At the PET-OMAD-S (machine-learned potential) level, monoclinic Ge4C in C2/m, No. 12 shows a frequency of the lowest Γ-point optical mode (negative values denote imaginary frequencies) of 70.98 cm⁻¹.